Ba2V3MoAs4 in P4/nmm, double counting: fixed, bands: pbesol, kelvin: 600; PBEsol+DMFT at 600 K with a fixed double counting, paramagnetic; DMFT-calculated electronic gap of the paramagnet: 0.0 eV; ratio of the DMFT effective mass to the band mass: 1.68; γ per formula unit (DMFT): 32.5 mJ/(mol K²); largest long-time local moment (z component, paramagnetic DMFT): 0.75 μ_B; largest instantaneous local magnetic moment along one axis from DMFT: 2.04 μ_B
orthorhombic V2La2Ge3 in Cmmm; r2SCAN meta-GGA; total magnetic moment per atom: 0.0 Bohr magnetons per atom
monoclinic Ru2MgO5 in C2/m; r2SCAN meta-GGA; volume: 10 Å^3/atom
monoclinic TmWO7P in P21; r2SCAN+rVV10; E_form: -2.9 eV per atom
Cr6C in P21/m; r2SCAN meta-GGA; E_form: 0.1 eV per atom
rhombohedral yttrium(III) oxide (Y2O3) in R-3c; r2SCAN meta-GGA; calculated E_g^dir: 5.19 eV; vs observed: Y2O3 (Ia-3): band gap = 5.6 eV (approximate)
tetragonal AlInMnSe4 in I-4; r2SCAN+rVV10; volume: 26 Å^3/atom
orthorhombic Fe2NaO5 in Cmcm; r2SCAN meta-GGA; total magnetic moment per atom: 0.0 Bohr magnetons per atom
monoclinic MoTi3N5 in C2/m; r2SCAN meta-GGA; total magnetic moment per atom: 0.0 Bohr magnetons per atom
trigonal Al3CO2 in P3; r2SCAN+rVV10; D_calc: 3.34 g cm⁻³; ΔE vs. competing phases: 122 meV per atom; atomization energy per atom: 5.94 eV per atom; electronic density of states at the Fermi level N(E_F): 0.07 per eV per atom
monoclinic OsScBiKO6 in P21; HSE06 hybrid DFT; E_form: -1.8 eV per atom
monoclinic In2Ag2Te3S in C2; r2SCAN+rVV10; shear modulus: 14 GPa; Young's modulus E: 37 GPa
Ag3GaSiO5 in P21/c; r2SCAN meta-GGA; total magnetic moment per atom: 0.0 Bohr magnetons per atom
cubic Mn2Tc3C in P4132; r2SCAN meta-GGA; maximum local moment m_max: 3.36 μ_B; saturation magnetic polarisation J_s: 0.00 T; abs(P(E_F)): 0.00 %; energy change from FM to the most stable non-FM ordering: -252 meV per magnetic atom
tetragonal In2Sc2N3 in P4/mmm; r2SCAN meta-GGA; E_form: -1.0 eV per atom
trigonal TcRuBiO6 in P312; r2SCAN meta-GGA; maximum local moment m_max: 1.48 μ_B; saturation magnetic polarisation J_s: 0.00 T; energy change from FM to the most stable non-FM ordering: -183 meV per magnetic atom
monoclinic TiTl4O4 in C2/m; r2SCAN meta-GGA; D_calc: 7.83 g cm⁻³; ΔE vs. competing phases: 26 meV per atom; atomization energy per atom: 4.29 eV per atom
monoclinic VPbCsSe4 in P21/c; r2SCAN+rVV10; E_form: -0.9 eV per atom
orthorhombic Hf2CoLaN4 in Cmcm; r2SCAN meta-GGA (remark: the magnetic order is undecided); total magnetic moment per atom: 0.3 Bohr magnetons per atom
tetragonal sodium tetrahydroborate (NaBH4) in P42/nmc, (110) surface plane; r2SCAN meta-GGA; E_surf: 0.1 J/m^2
Ga2TiO5 in Cmcm; r2SCAN meta-GGA; E_form: -2.5 eV per atom
orthorhombic GaFe4Mn in Cmmm; DFT (PBEsol); shear modulus: 111 GPa; Young's modulus E: 281 GPa
trigonal Cu2NiTi3 in P-3m1, double counting: fixed, bands: pbesol, kelvin: 600; PBEsol+DMFT at 600 K with a fixed double counting, paramagnetic; DMFT-calculated electronic gap of the paramagnet: 0.0 eV; ratio of the DMFT effective mass to the band mass: 1.33; γ per formula unit (DMFT): 29.3 mJ/(mol K²); largest long-time local moment (z component, paramagnetic DMFT): 0.37 μ_B; largest instantaneous local magnetic moment along one axis from DMFT: 1.69 μ_B
K2Zn3Po4 in P42/mcm, no spin; r2SCAN meta-GGA; calculated band gap E_g: 0.9 eV